Calculated properties

Formula; Symmetry; Functional; Result
lithium silver neptunium sulfide LiAg2NpS4; P2/m, no. 10; r²SCAN; "Ag 4d orbital occupancy per atom 9.8; centre of gravity of the occupied Ag 4d states with respect to the Fermi energy -3.65 eV; Np 6d orbital occupancy per atom 2.5; Np 5f orbital occupancy per atom 4.0; centre of gravity of the occupied Np 5f states with respect to the Fermi energy -1.54 eV; S 3p orbital occupancy per atom 4.7"
lithium gallium germanide LiGaGe; P6_3mc, no. 186; r²SCAN; "Ga 4s orbital occupancy per atom 1.1; centre of gravity of the occupied Ga 4s states with respect to the Fermi energy -7.79 eV; Ga 4p orbital occupancy per atom 2.2; centre of gravity of the occupied Ga 4p states with respect to the Fermi energy -4.54 eV; Ge 4s orbital occupancy per atom 1.3; centre of gravity of the occupied Ge 4s states with respect to the Fermi energy -9.55 eV"
YAm3Ti4O12; P1; r2SCAN+U; "Ti 3d orbital occupancy per atom 2.0; centre of gravity of the occupied Ti 3d states with respect to the Fermi energy -5.12 eV; O 2p orbital occupancy per atom 4.9; centre of gravity of the occupied O 2p states with respect to the Fermi energy -5.50 eV"
lutetium iron germanide LuFe6Ge6; P6/mmm, no. 191; r²SCAN; "Ge 4s orbital occupancy per atom 1.4; centre of gravity of the occupied Ge 4s states with respect to the Fermi energy -9.41 eV; Ge 4p orbital occupancy per atom 3.0; centre of gravity of the occupied Ge 4p states with respect to the Fermi energy -4.16 eV"
Ba-Al-Bi compound Ba7Al4Bi9; Pmmn, no. 59; r2SCAN+rVV10; "Ba 5p orbital occupancy per atom 6.0; centre of gravity of the occupied Ba 5p states with respect to the Fermi energy -14.23 eV; Al 3p orbital occupancy per atom 2.1; Bi 6s orbital occupancy per atom 1.7; centre of gravity of the occupied Bi 6s states with respect to the Fermi energy -10.73 eV; Bi 6p orbital occupancy per atom 4.2"
Sc-Zn-Ga compound ScZnGa; P6_3mc, no. 186; r²SCAN; "Sc 3d orbital occupancy per atom 2.0; centre of gravity of the occupied Sc 3d states with respect to the Fermi energy -1.92 eV; Zn 3d orbital occupancy per atom 9.9; centre of gravity of the occupied Zn 3d states with respect to the Fermi energy -7.58 eV; Ga 4s orbital occupancy per atom 1.4; centre of gravity of the occupied Ga 4s states with respect to the Fermi energy -6.85 eV"
barium arsenide Ba5As2; C2/c, no. 15; r2SCAN+rVV10; "Ba 5p orbital occupancy per atom 6.0; centre of gravity of the occupied Ba 5p states with respect to the Fermi energy -14.57 eV; As 4s orbital occupancy per atom 1.8; centre of gravity of the occupied As 4s states with respect to the Fermi energy -10.20 eV; As 4p orbital occupancy per atom 4.9; centre of gravity of the occupied As 4p states with respect to the Fermi energy -2.30 eV"
cobalt scandium iridium oxide CoSc2IrO8; Cmmm, no. 65; r2SCAN+U; "Co 3d orbital occupancy per atom 6.8; centre of gravity of the occupied Co 3d states with respect to the Fermi energy -5.04 eV; Sc 3d orbital occupancy per atom 1.1; centre of gravity of the occupied Sc 3d states with respect to the Fermi energy -3.31 eV; Ir 5d orbital occupancy per atom 5.9; centre of gravity of the occupied Ir 5d states with respect to the Fermi energy -5.60 eV"
calcium tin sulfide Ca5SnS6; C2/m, no. 12; r²SCAN; "Sn 5s orbital occupancy per atom 1.9; band center ε_5s − E_VBM of occupied Sn states -4.84 eV; Sn 5p orbital occupancy per atom 1.6; S 3p orbital occupancy per atom 5.3; band center ε_3p − E_VBM of occupied S states -2.32 eV"
potassium calcium copper chloride KCaCuCl4; P2_1/m, no. 11; r2SCAN+rVV10; "K 3p orbital occupancy per atom 6.0; band center ε_3p − E_VBM of occupied K states -13.68 eV; Cu 3d orbital occupancy per atom 9.8; band center ε_3d − E_VBM of occupied Cu states -0.67 eV; Cl 3p orbital occupancy per atom 5.7; band center ε_3p − E_VBM of occupied Cl states -3.86 eV"
Ni6CuZn; P-6m2; r²SCAN; "Ni 3d orbital occupancy per atom 8.9; centre of gravity of the occupied Ni 3d states with respect to the Fermi energy -2.00 eV; Cu 3d orbital occupancy per atom 9.7; centre of gravity of the occupied Cu 3d states with respect to the Fermi energy -3.04 eV; Zn 3d orbital occupancy per atom 10; centre of gravity of the occupied Zn 3d states with respect to the Fermi energy -7.40 eV"
KCdI2Br; P21/m; r2SCAN+rVV10; "Br 4p orbital occupancy per atom 5.7; band center ε_4p − E_VBM of occupied Br states -1.30 eV"